Compound & Case & Theory & QTAIM charge of the Ba atom [e] & sum of the Bader charges of the ligands [e] & Outward displacement Δz of the barium atom [Å] & Shortest surface bond of the Ba atom [Å] & Number of unbroken bonds between the Ba atom and the surface \\
\hline
BaF$_{2}$ surface with (111) orientation & top Ba atom (originally bonded to 7 F) carrying 2 C2H5 (the surface has 2 F fewer), surface area of 1.48 nm² per cell & r²SCAN+rVV10 & 1.65 & -1.54 & -0.01 & 2.63 & 5 \\